Relaxed structures from a DFT study of CH3CH2I adsorbed on Mo(110) precovered with 8.9 Cl per nm²

They can include metastable forms and reference structures, such as a clean host or a free molecule. Learned potentials proposed many of the starting structures, and made any amorphous part.

A slab (C2Cl10H5IMo64), relaxed in rev-vdW-DF2 with the first 32 atoms held:
82
Lattice="10.9074 0 0 -3.6358 10.2836 0 0 0 27.5" pbc="T T F"
Mo 0 0 6
Mo 2.727 0 6
Mo 5.454 0 6
Mo 8.181 0 6
Mo -0.909 2.571 6
Mo 1.818 2.571 6
Mo 4.545 2.571 6
Mo 7.272 2.571 6
Mo -1.818 5.142 6
Mo 0.909 5.142 6
Mo 3.636 5.142 6
Mo 6.363 5.142 6
Mo -2.727 7.713 6
Mo 0 7.713 6
Mo 2.727 7.713 6
Mo 5.454 7.713 6
Mo 0.909 1.285 8.226
Mo 3.636 1.285 8.226
Mo 6.363 1.285 8.226
Mo 9.089 1.285 8.226
Mo 0 3.856 8.226
Mo 2.727 3.856 8.226
Mo 5.454 3.856 8.226
Mo 8.181 3.856 8.226
Mo -0.909 6.427 8.226
Mo 1.818 6.427 8.226
Mo 4.545 6.427 8.226
Mo 7.272 6.427 8.226
Mo -1.818 8.998 8.226
Mo 0.909 8.998 8.226
Mo 3.636 8.998 8.226
Mo 6.363 8.998 8.226
Mo -0.892 2.573 10.426
Mo 7.285 2.562 10.446
Mo -1.817 5.141 10.437
Mo 3.62 5.152 10.416
Mo 0.012 7.704 10.396
Mo 1.819 10.282 10.44
Mo 4.549 10.269 10.43
Mo 2.708 0.025 10.503
Mo 10.893 0.011 10.519
Mo 1.817 2.564 10.475
Mo 4.546 2.559 10.492
Mo 6.372 5.146 10.489
Mo 0.926 5.163 10.466
Mo 2.713 7.689 10.466
Mo 5.46 7.715 10.478
Mo 8.151 7.723 10.504
Mo -0.038 3.81 12.499
Mo 3.665 9.049 12.499
Mo 3.659 1.269 12.621
Mo 9.099 1.287 12.627
Mo 5.404 3.893 12.565
Mo 7.295 6.413 12.623
Mo -0.892 6.471 12.646
Mo -1.77 8.965 12.552
Mo 0.873 8.965 12.644
Mo 6.402 1.329 12.667
Mo 8.151 3.81 12.653
Mo 2.77 3.873 12.67
Mo 1.812 6.43 12.656
Mo 4.542 6.382 12.67
Mo 0.865 1.312 12.873
Mo 6.323 9.037 12.872
Cl 4.964 0.256 14.537
Cl 8.68 5.514 14.543
Cl 2.543 2.268 14.605
Cl -0.618 2.49 14.6
Cl 6.525 3.094 14.615
Cl 3.075 5.529 14.606
Cl 5.977 7.137 14.596
Cl 0.501 7.346 14.605
Cl 4.719 10.061 14.588
Cl -2.803 9.694 14.66
H 1.537 6.063 17.095
H 3.801 4.964 17.438
I 3.16 8.146 17.474
C 2.154 6.276 17.975
C 3.138 5.171 18.289
H 2.581 4.247 18.518
H 1.511 6.533 18.823
H 3.76 5.419 19.159

A slab (C2Cl10H5IMo64), relaxed in rev-vdW-DF2 with the first 32 atoms held:
82
Lattice="10.9074 0 0 -3.6358 10.2836 0 0 0 27.5" pbc="T T F"
Mo 0 0 6
Mo 2.727 0 6
Mo 5.454 0 6
Mo 8.181 0 6
Mo -0.909 2.571 6
Mo 1.818 2.571 6
Mo 4.545 2.571 6
Mo 7.272 2.571 6
Mo -1.818 5.142 6
Mo 0.909 5.142 6
Mo 3.636 5.142 6
Mo 6.363 5.142 6
Mo -2.727 7.713 6
Mo 0 7.713 6
Mo 2.727 7.713 6
Mo 5.454 7.713 6
Mo 0.909 1.285 8.226
Mo 3.636 1.285 8.226
Mo 6.363 1.285 8.226
Mo 9.089 1.285 8.226
Mo 0 3.856 8.226
Mo 2.727 3.856 8.226
Mo 5.454 3.856 8.226
Mo 8.181 3.856 8.226
Mo -0.909 6.427 8.226
Mo 1.818 6.427 8.226
Mo 4.545 6.427 8.226
Mo 7.272 6.427 8.226
Mo -1.818 8.998 8.226
Mo 0.909 8.998 8.226
Mo 3.636 8.998 8.226
Mo 6.363 8.998 8.226
Mo -0.892 2.573 10.426
Mo 7.284 2.561 10.446
Mo -1.818 5.141 10.438
Mo 3.62 5.152 10.416
Mo 0.012 7.704 10.396
Mo 1.819 10.282 10.44
Mo 4.549 10.269 10.429
Mo 2.708 0.024 10.503
Mo 10.893 0.011 10.519
Mo 1.817 2.563 10.475
Mo 4.546 2.559 10.491
Mo 6.372 5.146 10.489
Mo 0.926 5.163 10.466
Mo 2.712 7.689 10.466
Mo 5.46 7.715 10.477
Mo 8.151 7.723 10.504
Mo -0.038 3.809 12.499
Mo 3.665 9.048 12.498
Mo 3.659 1.268 12.623
Mo 9.098 1.286 12.628
Mo 5.405 3.892 12.564
Mo 7.294 6.413 12.623
Mo -0.892 6.471 12.648
Mo -1.77 8.964 12.553
Mo 0.873 8.965 12.647
Mo 6.4 1.328 12.666
Mo 8.15 3.81 12.654
Mo 2.769 3.87 12.669
Mo 1.81 6.43 12.654
Mo 4.543 6.383 12.669
Mo 0.864 1.311 12.872
Mo 6.322 9.036 12.871
Cl 4.964 0.255 14.543
Cl 8.679 5.514 14.543
Cl 2.543 2.268 14.607
Cl -0.618 2.49 14.6
Cl 6.523 3.097 14.619
Cl 3.069 5.527 14.6
Cl 5.976 7.135 14.598
Cl 0.505 7.344 14.605
Cl 4.719 10.061 14.586
Cl -2.804 9.694 14.659
H 4.664 5.177 17.024
H 2.181 5.638 17.345
I 3.272 8.067 17.534
C 4.208 5.168 18.024
C 2.931 5.978 18.067
H 3.982 4.12 18.281
H 4.95 5.544 18.742
H 2.486 6.024 19.067

A slab (C2Cl10H5IMo64), relaxed in rev-vdW-DF2 with the first 32 atoms held:
82
Lattice="10.9074 0 0 -3.6358 10.2836 0 0 0 27.5" pbc="T T F"
Mo 0 0 6
Mo 2.727 0 6
Mo 5.454 0 6
Mo 8.181 0 6
Mo -0.909 2.571 6
Mo 1.818 2.571 6
Mo 4.545 2.571 6
Mo 7.272 2.571 6
Mo -1.818 5.142 6
Mo 0.909 5.142 6
Mo 3.636 5.142 6
Mo 6.363 5.142 6
Mo -2.727 7.713 6
Mo 0 7.713 6
Mo 2.727 7.713 6
Mo 5.454 7.713 6
Mo 0.909 1.285 8.226
Mo 3.636 1.285 8.226
Mo 6.363 1.285 8.226
Mo 9.089 1.285 8.226
Mo 0 3.856 8.226
Mo 2.727 3.856 8.226
Mo 5.454 3.856 8.226
Mo 8.181 3.856 8.226
Mo -0.909 6.427 8.226
Mo 1.818 6.427 8.226
Mo 4.545 6.427 8.226
Mo 7.272 6.427 8.226
Mo -1.818 8.998 8.226
Mo 0.909 8.998 8.226
Mo 3.636 8.998 8.226
Mo 6.363 8.998 8.226
Mo -0.893 2.574 10.427
Mo 7.284 2.562 10.445
Mo -1.816 5.142 10.439
Mo 3.62 5.153 10.417
Mo 0.013 7.703 10.396
Mo 1.819 10.282 10.438
Mo 4.548 10.269 10.427
Mo 2.708 0.025 10.503
Mo 10.893 0.01 10.518
Mo 1.817 2.565 10.477
Mo 4.545 2.56 10.491
Mo 6.373 5.145 10.491
Mo 0.927 5.163 10.467
Mo 2.712 7.689 10.466
Mo 5.459 7.715 10.477
Mo 8.152 7.722 10.503
Mo -0.038 3.81 12.5
Mo 3.666 9.049 12.496
Mo 3.659 1.267 12.62
Mo 9.097 1.286 12.625
Mo 5.4 3.895 12.564
Mo 7.294 6.413 12.622
Mo -0.89 6.472 12.646
Mo -1.769 8.964 12.552
Mo 0.872 8.965 12.646
Mo 6.401 1.332 12.663
Mo 8.15 3.805 12.662
Mo 2.769 3.875 12.673
Mo 1.813 6.429 12.661
Mo 4.54 6.38 12.673
Mo 0.864 1.313 12.873
Mo 6.326 9.032 12.862
Cl 4.969 0.259 14.536
Cl 8.681 5.514 14.539
Cl 2.541 2.263 14.6
Cl -0.625 2.486 14.597
Cl 6.53 3.095 14.606
Cl 3.072 5.529 14.622
Cl 5.977 7.133 14.609
Cl 0.507 7.352 14.612
Cl 4.732 10.051 14.575
Cl -2.803 9.693 14.66
H 2.999 8.382 16.32
H 3.7 7.125 17.365
C 3.251 8.133 17.361
H 5.16 9.198 17.368
H 2.318 8.094 17.939
I 7.077 0.866 17.976
C 4.235 9.118 17.95
H 4.476 8.91 18.998

A slab (C2Cl10H5IMo64), relaxed in rev-vdW-DF2 with the first 32 atoms held:
82
Lattice="10.9074 0 0 -3.6358 10.2836 0 0 0 27.5" pbc="T T F"
Mo 0 0 6
Mo 2.727 0 6
Mo 5.454 0 6
Mo 8.181 0 6
Mo -0.909 2.571 6
Mo 1.818 2.571 6
Mo 4.545 2.571 6
Mo 7.272 2.571 6
Mo -1.818 5.142 6
Mo 0.909 5.142 6
Mo 3.636 5.142 6
Mo 6.363 5.142 6
Mo -2.727 7.713 6
Mo 0 7.713 6
Mo 2.727 7.713 6
Mo 5.454 7.713 6
Mo 0.909 1.285 8.226
Mo 3.636 1.285 8.226
Mo 6.363 1.285 8.226
Mo 9.089 1.285 8.226
Mo 0 3.856 8.226
Mo 2.727 3.856 8.226
Mo 5.454 3.856 8.226
Mo 8.181 3.856 8.226
Mo -0.909 6.427 8.226
Mo 1.818 6.427 8.226
Mo 4.545 6.427 8.226
Mo 7.272 6.427 8.226
Mo -1.818 8.998 8.226
Mo 0.909 8.998 8.226
Mo 3.636 8.998 8.226
Mo 6.363 8.998 8.226
Mo -0.893 2.572 10.429
Mo 7.285 2.562 10.439
Mo -1.816 5.141 10.438
Mo 3.619 5.154 10.418
Mo 0.013 7.703 10.394
Mo 1.82 10.281 10.438
Mo 4.549 10.269 10.43
Mo 2.708 0.025 10.502
Mo 10.893 0.01 10.52
Mo 1.817 2.566 10.477
Mo 4.545 2.561 10.491
Mo 6.371 5.146 10.489
Mo 0.926 5.162 10.469
Mo 2.713 7.689 10.469
Mo 5.458 7.716 10.477
Mo 8.151 7.722 10.502
Mo -0.038 3.808 12.502
Mo -1.767 8.962 12.549
Mo 3.669 9.049 12.502
Mo 3.66 1.267 12.618
Mo 9.096 1.283 12.634
Mo 8.143 3.801 12.648
Mo 5.399 3.895 12.566
Mo 7.296 6.411 12.62
Mo -0.887 6.478 12.645
Mo 0.869 8.96 12.645
Mo 6.405 1.338 12.658
Mo 2.77 3.876 12.677
Mo 1.814 6.43 12.665
Mo 4.542 6.381 12.675
Mo 0.867 1.318 12.87
Mo 6.321 9.032 12.868
Cl 4.988 0.26 14.519
Cl 8.691 5.492 14.526
Cl 2.549 2.266 14.596
Cl -0.613 2.478 14.604
Cl 6.527 3.096 14.614
Cl 3.076 5.538 14.623
Cl 5.987 7.126 14.608
Cl 0.508 7.355 14.613
Cl -2.811 9.697 14.644
Cl 4.728 10.037 14.605
H -2.096 7.509 16.622
H -3.245 9.553 17.59
C -2.359 7.557 17.687
H 7.586 7.033 17.82
I -0.65 10.108 17.882
C -2.499 8.986 18.159
H -1.591 7.015 18.256
H -2.711 9.07 19.23

A slab (C2Cl10H5IMo64), relaxed in rev-vdW-DF2 with the first 32 atoms held:
82
Lattice="10.9074 0 0 -3.6358 10.2836 0 0 0 27.5" pbc="T T F"
Mo 0 0 6
Mo 2.727 0 6
Mo 5.454 0 6
Mo 8.181 0 6
Mo -0.909 2.571 6
Mo 1.818 2.571 6
Mo 4.545 2.571 6
Mo 7.272 2.571 6
Mo -1.818 5.142 6
Mo 0.909 5.142 6
Mo 3.636 5.142 6
Mo 6.363 5.142 6
Mo -2.727 7.713 6
Mo 0 7.713 6
Mo 2.727 7.713 6
Mo 5.454 7.713 6
Mo 0.909 1.285 8.226
Mo 3.636 1.285 8.226
Mo 6.363 1.285 8.226
Mo 9.089 1.285 8.226
Mo 0 3.856 8.226
Mo 2.727 3.856 8.226
Mo 5.454 3.856 8.226
Mo 8.181 3.856 8.226
Mo -0.909 6.427 8.226
Mo 1.818 6.427 8.226
Mo 4.545 6.427 8.226
Mo 7.272 6.427 8.226
Mo -1.818 8.998 8.226
Mo 0.909 8.998 8.226
Mo 3.636 8.998 8.226
Mo 6.363 8.998 8.226
Mo 5.459 0.006 10.446
Mo 7.286 2.588 10.395
Mo 9.987 2.575 10.408
Mo -1.818 5.149 10.376
Mo 6.366 5.146 10.42
Mo -2.723 7.712 10.428
Mo 0.001 7.694 10.391
Mo 8.18 0.01 10.518
Mo 10.898 0.004 10.514
Mo 1.845 2.55 10.509
Mo 4.549 2.556 10.454
Mo 0.909 5.13 10.468
Mo 2.718 7.715 10.514
Mo 5.436 7.722 10.545
Mo -0.889 10.281 10.454
Mo 3.609 5.158 10.555
Mo 6.442 1.428 12.544
Mo 8.235 3.841 12.504
Mo -0.912 6.447 12.492
Mo 0.808 1.336 12.597
Mo 2.744 3.811 12.646
Mo -0.017 3.871 12.606
Mo 5.471 3.885 12.629
Mo 0.818 8.854 12.553
Mo -1.822 9.007 12.635
Mo 6.383 8.977 12.634
Mo 3.718 1.193 12.747
Mo 4.555 6.411 12.66
Mo 7.344 6.356 12.661
Mo 9.164 1.296 12.781
Mo 3.535 9.02 12.787
Mo 1.782 6.365 12.925
Cl 1.861 10.265 14.43
Cl 2.003 0.521 14.583
Cl 7.856 2.536 14.576
Cl 4.079 2.936 14.59
Cl 1.305 4.464 14.613
Cl 5.968 5.445 14.567
Cl 0.131 7.403 14.587
Cl 7.746 7.998 14.552
Cl 5.23 9.886 14.626
Cl 3.353 7.252 14.678
H -0.443 2.542 15.94
C -0.548 2.645 17.027
I -1.401 4.638 17.297
H 9.574 1.968 17.383
H 1.521 3.187 17.407
H 1.142 1.458 17.59
C 0.761 2.479 17.765
H 0.639 2.618 18.847

A slab (Cl10Mo64), relaxed in rev-vdW-DF2 with the first 32 atoms held:
74
Lattice="10.9074 0 0 -3.6358 10.2836 0 0 0 27.5" pbc="T T F"
Mo 0 0 6
Mo 2.727 0 6
Mo 5.454 0 6
Mo 8.181 0 6
Mo -0.909 2.571 6
Mo 1.818 2.571 6
Mo 4.545 2.571 6
Mo 7.272 2.571 6
Mo -1.818 5.142 6
Mo 0.909 5.142 6
Mo 3.636 5.142 6
Mo 6.363 5.142 6
Mo -2.727 7.713 6
Mo 0 7.713 6
Mo 2.727 7.713 6
Mo 5.454 7.713 6
Mo 0.909 1.285 8.226
Mo 3.636 1.285 8.226
Mo 6.363 1.285 8.226
Mo 9.089 1.285 8.226
Mo 0 3.856 8.226
Mo 2.727 3.856 8.226
Mo 5.454 3.856 8.226
Mo 8.181 3.856 8.226
Mo -0.909 6.427 8.226
Mo 1.818 6.427 8.226
Mo 4.545 6.427 8.226
Mo 7.272 6.427 8.226
Mo -1.818 8.998 8.226
Mo 0.909 8.998 8.226
Mo 3.636 8.998 8.226
Mo 6.363 8.998 8.226
Mo -0.893 2.572 10.428
Mo 7.285 2.562 10.445
Mo -1.816 5.141 10.438
Mo 3.62 5.153 10.417
Mo 0.013 7.704 10.396
Mo 1.819 10.282 10.438
Mo 4.549 10.268 10.428
Mo 2.708 0.025 10.503
Mo 10.893 0.01 10.518
Mo 1.817 2.565 10.478
Mo 4.545 2.561 10.49
Mo 6.372 5.145 10.491
Mo 0.926 5.163 10.467
Mo 2.712 7.689 10.468
Mo 5.459 7.715 10.478
Mo 8.15 7.723 10.503
Mo -0.039 3.81 12.5
Mo 3.668 9.05 12.5
Mo 3.659 1.268 12.621
Mo 9.097 1.281 12.628
Mo 5.4 3.895 12.565
Mo 7.297 6.411 12.62
Mo -0.89 6.474 12.645
Mo -1.769 8.964 12.551
Mo 0.872 8.966 12.646
Mo 6.398 1.332 12.657
Mo 8.149 3.806 12.659
Mo 2.769 3.876 12.673
Mo 1.814 6.43 12.66
Mo 4.54 6.38 12.674
Mo 0.862 1.312 12.872
Mo 6.323 9.034 12.874
Cl 4.967 0.26 14.539
Cl 8.685 5.513 14.537
Cl 2.54 2.267 14.598
Cl -0.623 2.485 14.598
Cl 6.531 3.096 14.609
Cl 3.076 5.539 14.62
Cl 5.983 7.134 14.598
Cl 0.508 7.354 14.607
Cl 4.723 10.04 14.598
Cl -2.804 9.694 14.657
